Computed values

With rev-vdW-DF2, we obtain for the reaction CH₃C(CH)O* + O* → CH₃C(C)O* + OH* on the Mo(110) surface (remark: this method missed its lab check) an E_a relative to separately adsorbed reactants of 1.26 eV.